{"compound": "NbCuSn", "space_group": "P63/mmc", "method": "HISS", "V/N [Å^3/atom]": 17}
{"compound": "Rh₅Au", "space_group": "#123", "method": "DFT-HSE06", "remark": "without LO-TO splitting", "ω_max(Γ) [1/cm]": 240}
{"compound": "SrMgPt₂Al", "space_group": "#119", "system": "fixed CaMgPt₂Al cell", "method": "DFT-r2SCAN", "theoretical Eg [eV]": 0.0}
{"compound": "CrMo₃Ru₂", "space_group": "#166", "system": "+1.2% biaxial strain parallel to (112̄0)", "method": "DFT-PBEsol", "V/N [Å^3/atom]": 15}
{"compound": "Lu₄Se₃O₄", "space_group": "#38", "method": "MACE-MPA-0 (machine-learned potential)", "lowest zone-centre optic mode frequency (negative when imaginary) [1/cm]": 26.73}
{"compound": "fluorite-type PtAl2", "space_group": "Fm-3m", "method": "DFT-HSE06", "N(E) within ~0.2 eV of EF [states/eV per atom]": 0.336, "average Fermi velocity [10⁵ m/s]": 11.73}
{"compound": "Cd2HgZnTe4", "space_group": "Cm", "method": "DFT-r2SCAN", "E_form [eV per atom]": -0.5}
{"compound": "LiNa₂CuO₂", "space_group": "#139", "method": "TASK", "conduction-band effective mass [m₀]": 2.50}